reaction CH₃C(C)C(C)CHCHCC* + O* → CH₂C(C)C(C)CHCHCC* + OH* on the Ru(0001) surface by rev-vdW-DF2 => C-H distance in the transition state (breaking bond) 1.52 Å, H-O distance in the transition state (forming bond) 1.14 Å, magnitude of the transition state's imaginary frequency (rigid slab) 920 cm-1, net Bader charge on the adsorbate in the transition state -2.17 e, zero-point correction to the forward barrier -0.12 eV
reaction Mo(CH2CHCH2)Cp(CO)2* → Mo(CH2CHCH)Cp(CO)2* + H* on Mo(110) precovered with 1.7 CH2CHCH2 per nm², 1.75 nm² cell by rev-vdW-DF2 => C-H distance in the transition state (breaking bond) 1.61 Å, magnitude of the transition state's imaginary frequency (rigid slab) 1075 cm-1, net Bader charge on the adsorbate in the transition state -3.02 e, zero-point correction to the forward barrier -0.15 eV
CH₃CH₂CH₂* dissociation to CH₃CHCH₂* + H* at the (0001) surface of cobalt by rev-vdW-DF2 => C-H distance in the transition state (breaking bond) 1.47 Å, magnitude of the transition state's imaginary frequency (rigid slab) 831 cm-1, net Bader charge on the adsorbate in the transition state -0.35 e, zero-point correction to the forward barrier -0.11 eV
the reaction CH3CHC* → CH2CHC* + H* on Si-terminated Mo3Si(110) by rev-vdW-DF2 => C-H distance in the transition state (breaking bond) 1.71 Å, magnitude of the transition state's imaginary frequency (rigid slab) 631 cm-1, net Bader charge on the adsorbate in the transition state -1.52 e, zero-point correction to the forward barrier -0.16 eV
reaction Ir(EtCp)* → Ir(cyclo[C(CHCH3)CHCHCHCH])* + H* on Ir(111) by rev-vdW-DF2 => C-H distance in the transition state (breaking bond) 1.87 Å, magnitude of the transition state's imaginary frequency (rigid slab) 169 cm-1, net Bader charge on the adsorbate in the transition state 0.28 e, zero-point correction to the forward barrier -0.17 eV
reaction iPr-amd* → CH3CH(CH3)NC(CH2)NCH(CH3)CH3* + H* on Si-terminated CoSi2(111), iPr-amd: N,N'-diisopropylacetamidinate by rev-vdW-DF2 => C-H distance in the transition state (breaking bond) 1.53 Å, magnitude of the transition state's imaginary frequency (rigid slab) 1038 cm-1, net Bader charge on the adsorbate in the transition state -1.16 e, zero-point correction to the forward barrier -0.20 eV
conversion of the ring species cyclo[CH₂CH₂CH₂CH₂CH₂CH₂CHCH]* to cyclo[CH₂CH₂CH₂CHCH₂CH₂CHCH]* with release of H* onto Rh(211) by rev-vdW-DF2 => C-H distance in the transition state (breaking bond) 1.61 Å, magnitude of the transition state's imaginary frequency (rigid slab) 238 cm-1, net Bader charge on the adsorbate in the transition state -0.08 e, zero-point correction to the forward barrier -0.19 eV
the reaction CCCH2CH(O)O* → CCCHCH(O)O* + H* on W(110) by rev-vdW-DF2 => C-H distance in the transition state (breaking bond) 1.52 Å, magnitude of the transition state's imaginary frequency (rigid slab) 1014 cm-1, net Bader charge on the adsorbate in the transition state -2.73 e, zero-point correction to the forward barrier -0.17 eV
CH₃CH₂CHC* → CH₃CHCHC* + H* on Al/Sc-terminated Al₃Sc(111) by rev-vdW-DF2 => C-H distance in the transition state (breaking bond) 1.60 Å, magnitude of the transition state's imaginary frequency (rigid slab) 867 cm-1, net Bader charge on the adsorbate in the transition state -2.19 e, zero-point correction to the forward barrier -0.16 eV
CH₂C* → CHC* + H* on Al/Ni-terminated NiAl(110) by rev-vdW-DF2 => C-H distance in the transition state (breaking bond) 1.54 Å, magnitude of the transition state's imaginary frequency (rigid slab) 810 cm-1, net Bader charge on the adsorbate in the transition state -1.69 e, zero-point correction to the forward barrier -0.15 eV
CH₃CN* → CH₂CN* + H* on Al/Co-terminated CoAl(110) by rev-vdW-DF2 => C-H distance in the transition state (breaking bond) 1.57 Å, magnitude of the transition state's imaginary frequency (rigid slab) 929 cm-1, net Bader charge on the adsorbate in the transition state -1.41 e, zero-point correction to the forward barrier -0.17 eV
the reaction CH2NCH2* → CH2NCH* + H* on Cu(111) by rev-vdW-DF2 => C-H distance in the transition state (breaking bond) 1.62 Å, magnitude of the transition state's imaginary frequency (rigid slab) 791 cm-1, net Bader charge on the adsorbate in the transition state -0.30 e, zero-point correction to the forward barrier -0.20 eV
the reaction Mo(Cp)* → Mo(cyclo[CCHCHCHCH])* + H* on Si-terminated tetragonal MoSi2(112) by rev-vdW-DF2 => C-H distance in the transition state (breaking bond) 1.75 Å, magnitude of the transition state's imaginary frequency (rigid slab) 1021 cm-1, net Bader charge on the adsorbate in the transition state -0.47 e, zero-point correction to the forward barrier -0.18 eV
the reaction CH3N(CH2)CH3* → CH3N(CH2)CH2* + H* on Ni(111) by rev-vdW-DF2 => C-H distance in the transition state (breaking bond) 1.50 Å, magnitude of the transition state's imaginary frequency (rigid slab) 992 cm-1, net Bader charge on the adsorbate in the transition state -0.29 e, zero-point correction to the forward barrier -0.15 eV